Simulation summary

| Compound | Space group | Functional | Result |
|---|---|---|---|
| AgPdO5As | C2/c | DFT-r2SCAN | average QTAIM atomic volume of Ag 16.8 Å³; average QTAIM atomic volume of Pd 11.2 Å³; average QTAIM atomic volume of As 8.0 Å³; average QTAIM atomic volume of O 12.5 Å³ |
| Au2NbGa | P4/mmm | DFT-r2SCAN | average QTAIM atomic volume of Au 20.2 Å³; average QTAIM atomic volume of Nb 14.4 Å³; average QTAIM atomic volume of Ga 13.6 Å³ |
| Bi2Eu | Cmcm | r²SCAN+rVV10 | average QTAIM atomic volume of Eu 21.7 Å³; average QTAIM atomic volume of Bi 35.9 Å³ |
| GaMn8Nb3 | R3m | DFT-r2SCAN | average QTAIM atomic volume of Nb 15.9 Å³; average QTAIM atomic volume of Mn 13.4 Å³; average QTAIM atomic volume of Ga 16.3 Å³ |
| Ga2Sc2Y | P4/mbm | DFT-r2SCAN | average QTAIM atomic volume of Y 20.9 Å³; average QTAIM atomic volume of Sc 13.3 Å³; average QTAIM atomic volume of Ga 31.2 Å³ |
| Zn4VTi3 | Pmmm | DFT-r2SCAN | average QTAIM atomic volume of Ti 12.0 Å³; average QTAIM atomic volume of V 13.3 Å³; average QTAIM atomic volume of Zn 17.7 Å³ |
| PmKSe2 | R-3m | r²SCAN+rVV10 | average QTAIM atomic volume of K 21.4 Å³; average QTAIM atomic volume of Pm 19.4 Å³; average QTAIM atomic volume of Se 39.7 Å³ |
| HgRa2O2Br2 | C2/m | r²SCAN+rVV10 | average QTAIM atomic volume of Ra 30.0 Å³; average QTAIM atomic volume of Hg 25.2 Å³; average QTAIM atomic volume of O 16.0 Å³; average QTAIM atomic volume of Br 38.2 Å³ |
| C11H16O5 | P-1 | r²SCAN+rVV10 | average QTAIM atomic volume of C 7.3 Å³; average QTAIM atomic volume of H 5.8 Å³; average QTAIM atomic volume of O 17.4 Å³ |
| ZnNi6W | P4/mmm | DFT-r2SCAN | average QTAIM atomic volume of W 13.1 Å³; average QTAIM atomic volume of Ni 11.1 Å³; average QTAIM atomic volume of Zn 10.7 Å³ |
| Ni12Y2As7 | P-6 | DFT-r2SCAN | average QTAIM atomic volume of Y 14.3 Å³; average QTAIM atomic volume of Ni 11.6 Å³; average QTAIM atomic volume of As 16.6 Å³ |
| Hg2CdZnS4 | I-42m | DFT-r2SCAN | average QTAIM atomic volume of Hg 25.0 Å³; average QTAIM atomic volume of Cd 20.6 Å³; average QTAIM atomic volume of Zn 13.5 Å³; average QTAIM atomic volume of S 27.1 Å³ |
| C24H28I2N4Pd | P-1 | r²SCAN+rVV10 | average QTAIM atomic volume of N 11.0 Å³; average QTAIM atomic volume of H 7.0 Å³; average QTAIM atomic volume of Pd 18.7 Å³; average QTAIM atomic volume of C 10.2 Å³; average QTAIM atomic volume of I 51.5 Å³ |
| RhWTaTi | P4mm | DFT-r2SCAN | average QTAIM atomic volume of Ti 9.8 Å³; average QTAIM atomic volume of Ta 14.1 Å³; average QTAIM atomic volume of W 19.7 Å³; average QTAIM atomic volume of Rh 19.7 Å³ |
| Ga3Ta2Zr4C3 | C2/c | DFT-r2SCAN | average QTAIM atomic volume of Zr 13.7 Å³; average QTAIM atomic volume of Ta 14.5 Å³; average QTAIM atomic volume of Ga 22.2 Å³; average QTAIM atomic volume of C 13.2 Å³ |
| MgPt2Al5 | Immm | DFT-r2SCAN | average QTAIM atomic volume of Mg 7.2 Å³; average QTAIM atomic volume of Pt 39.2 Å³; average QTAIM atomic volume of Al 10.3 Å³ |
| NbLi2F6 | P-31m | DFT-r2SCAN | average QTAIM atomic volume of Li 2.9 Å³; average QTAIM atomic volume of Nb 10.2 Å³; average QTAIM atomic volume of F 13.5 Å³ |
| Pt5CdP | P4/mmm | DFT-r2SCAN | average QTAIM atomic volume of Pt 17.2 Å³; average QTAIM atomic volume of Cd 13.1 Å³; average QTAIM atomic volume of P 10.7 Å³ |
| CoLaC | P21/c | DFT-r2SCAN | average QTAIM atomic volume of La 21.4 Å³; average QTAIM atomic volume of Co 13.1 Å³; average QTAIM atomic volume of C 12.2 Å³ |
| AlSrBa | I4mm | DFT-r2SCAN | average QTAIM atomic volume of Ba 40.1 Å³; average QTAIM atomic volume of Sr 31.9 Å³; average QTAIM atomic volume of Al 54.8 Å³ |
| CsTaI6 | C2/c | r²SCAN+rVV10 | average QTAIM atomic volume of Cs 39.3 Å³; average QTAIM atomic volume of Ta 14.3 Å³; average QTAIM atomic volume of I 45.0 Å³ |
| Ti3Mn2Au | P4/mmm | DFT-r2SCAN | average QTAIM atomic volume of Ti 11.3 Å³; average QTAIM atomic volume of Mn 17.7 Å³; average QTAIM atomic volume of Au 23.2 Å³ |
| In3Sr4 | R-3 | DFT-r2SCAN | average QTAIM atomic volume of Sr 23.3 Å³; average QTAIM atomic volume of In 51.1 Å³ |
| BaPb3 | R-3m | DFT-r2SCAN | average QTAIM atomic volume of Ba 29.2 Å³; average QTAIM atomic volume of Pb 35.9 Å³ |